{"formula": "bare Mo(110)", "case": "MoO2Cl2 adsorbed on a full inhibitor layer of isopropanol (bound by iPrOH → C3H7O* + ½ H2; 3.9 per nm²), 1.54 nm² cell", "xc": "r2SCAN+rVV10", "d(Cl_ads–Mo_surf), shortest [angstrom]": 2.76, "elevation of the precursor's Mo above the highest non-hydrogen atom of the undisturbed layer [angstrom]": 1.4, "net charge of the adsorbed molecule by Bader charge analysis [e]": -0.89}